Computed values

PtAg₃ (Pm3̄m), neutral V_{Ag} center, 32-site supercell, μ_Ag at the Ag-rich limit
functional: PBEsol
ΔEf: 1.35 eV

Hf₃TaSi₈ (C222), neutral Ta_{Hf} center (next to 4 Hf and 10 Si), 24-atom cell, chemical potentials of the pure elements
functional: r2SCAN
ΔEf: 0.26 eV

C54 TiSi₂ (Fddd), neutral V_{Ti} center, 36-site supercell, μ_Ti at the Ti-rich limit
functional: r2SCAN
remark: doubtful: it includes the strain energy of another functional's geometry
ΔEf: 4.07 eV

Al₅P₂As₃ (R3m), neutral As_{P} center (site 1 of 2), 40-atom cell, chemical potentials of the pure elements
functional: r2SCAN
ΔEf: 0.21 eV